Computed values

With r2SCAN+rVV10, we obtain for a wurtzite-structured Al0.86B0.14N(0001) thin film with tungsten-terminated WN(0001) top and bottom electrodes shorted together (8 cation planes thick, ordered alloy with zigzag chains of the rarer cation, NiAs-type WN strained to fit the film, single domain, at the interface that the polarization points toward) (remark: not checked against measurements; the electrode is strained by up to 5.5%; an interface reacted) a height of the first electrode layer above the film's outermost cations of 2.61 Å, an electrode rumpling (first atomic layer) of 1.21 Å, a Bader charge summed over the near half of the electrode, per interface area of -4.00 e/nm², a mean QTAIM charge of the outermost N atoms in the film of -2.34 e and a furthest extent of the film's nitrogen beyond its last cation layer towards the electrode of -0.37 Å. With r2SCAN+rVV10, we obtain for a shorted capacitor of wurtzite Zn0.67Mg0.33O (0001) between B-ended ZrB2(0001) electrodes (8 cation planes thick, ordered alloy with zigzag chains of the rarer cation, AlB2-type ZrB2 strained to fit the film, abrupt single-domain model, at the interface that the polarization points away from) (remark: not checked against measurements) a height of the first electrode layer above the film's outermost cations of 2.41 Å, an electrode rumpling (first atomic layer) of 0.43 Å, a Bader charge summed over the near half of the electrode, per interface area of 5.05 e/nm², a mean QTAIM charge of the outermost O atoms in the film of -1.49 e and a furthest extent of the film's oxygen beyond its last cation layer towards the electrode of 0.65 Å. With r2SCAN+rVV10, we obtain for an orthorhombic (Pca2_1) Hf0.5Zr0.5O2(001) ferroelectric capacitor with Mo(110) electrodes at zero bias (8 cation planes thick, ordered alloy, bcc Mo strained to fit the film, abrupt single-domain model, polarization counted from cubic fluorite, with Pt in place of the metal of the electrode's first plane at its top interface, polarized toward the top interface, at the interface that the polarization points toward) (remark: not checked against measurements; an electrode reconstructed; the film reconstructed here) a height of the first electrode layer above the film's outermost cations of 2.57 Å, an electrode rumpling (first atomic layer) of 0.10 Å, a Bader charge summed over the near half of the electrode, per interface area of -2.75 e/nm², a mean QTAIM charge of the outermost O atoms in the film of -1.25 e and a furthest extent of the film's oxygen beyond its last cation layer towards the electrode of 0.37 Å. Calculations on an orthorhombic (Pca2_1) HfO2(111) ferroelectric capacitor with Ru(0001) electrodes at zero bias (6 cation planes thick, hcp Ru strained to fit the film, abrupt single-domain model, polarization counted from cubic fluorite, with 1/2 F added for each outermost cation at its top interface, polarized toward the top interface, at the interface that the polarization points away from) with r2SCAN+rVV10 (remark: not checked against measurements) yield a height of the first electrode layer above the film's outermost cations of 2.90 Å, an electrode rumpling (first atomic layer) of 0.14 Å, a Bader charge summed over the near half of the electrode, per interface area of 1.30 e/nm², a mean QTAIM charge of the outermost O atoms in the film of -1.24 e and a furthest extent of the film's oxygen beyond its last cation layer towards the electrode of 0.99 Å. Calculations on an orthorhombic (Pca2_1) ZrO2(001) ferroelectric capacitor with W(110) electrodes at zero bias (8 cation planes thick, bcc W strained to fit the film, abrupt single-domain model, polarization counted from cubic fluorite, with 1 O removed for each outermost cation at its top interface, polarized toward the top interface, at the interface that the polarization points toward) with r2SCAN+rVV10 (remark: not checked against measurements; the film reconstructed here) yield a height of the first electrode layer above the film's outermost cations of 2.44 Å, an electrode rumpling (first atomic layer) of 0.23 Å and a Bader charge summed over the near half of the electrode, per interface area of -5.05 e/nm². Calculations on a KNbO3(001) thin-film capacitor (polar tetragonal P4mm phase) with VN(001) electrodes at zero bias (short circuit) (16 cation planes thick, ending in NbO2 below and KO above, rock-salt VN strained to fit the film, started as one domain, polarized toward the top interface, polarity named as it started, at the interface that the polarization points away from) with r2SCAN+rVV10 (remark: not checked against measurements; the film split into two opposed domains, so its polarization and field are only means) yield a height of the first electrode layer above the film's outermost cations of 2.34 Å, an electrode rumpling (first atomic layer) of 0.18 Å, a Bader charge summed over the near half of the electrode, per interface area of 0.42 e/nm², a mean QTAIM charge of the outermost O atoms in the film of -1.24 e and a furthest extent of the film's oxygen beyond its last cation layer towards the electrode of 0.28 Å. With r2SCAN+rVV10, we obtain for a shorted capacitor of wurtzite Al0.67Sc0.33N (0001) between Mo(110) electrodes (8 cation planes thick, ordered alloy with zigzag chains of the rarer cation, bcc Mo strained to fit the film, abrupt single-domain model, with 1 N removed and 1 O added for each outermost cation at its top interface, polarized away from the top interface, at the interface that the polarization points toward) (remark: not checked against measurements) a height of the first electrode layer above the film's outermost cations of 2.58 Å, an electrode rumpling (first atomic layer) of 0.44 Å, a Bader charge summed over the near half of the electrode, per interface area of -3.21 e/nm², a mean QTAIM charge of the outermost N atoms in the film of -2.21 e and a furthest extent of the film's nitrogen beyond its last cation layer towards the electrode of -0.32 Å. With r2SCAN+rVV10, we obtain for (001)-oriented polar orthorhombic Hf0.5Zr0.5O2 (space group Pca2_1) between short-circuited titanium-terminated TiN(111) electrodes (8 cation planes thick, ordered alloy, rock-salt TiN strained to fit the film, single domain, polarization counted from cubic fluorite, with Ga in place of all the outermost cations and 1/2 O removed for each outermost cation at its top interface, polarized away from the top interface, at the interface that the polarization points away from) (remark: not checked against measurements; an interface reacted; the film became distorted at an interface; the film reconstructed here) a height of the first electrode layer above the film's outermost cations of 2.35 Å, an electrode rumpling (first atomic layer) of 0.15 Å, a Bader charge summed over the near half of the electrode, per interface area of 8.74 e/nm², a mean QTAIM charge of the outermost O atoms in the film of -1.33 e and a furthest extent of the film's oxygen beyond its last cation layer towards the electrode of 1.22 Å.